Computed values

PET-MAD-S 1.6 (machine-learned potential) run on Al4 Au1 Cu1 in I422, no. 97 finished: formation enthalpy = -0.2 eV/atom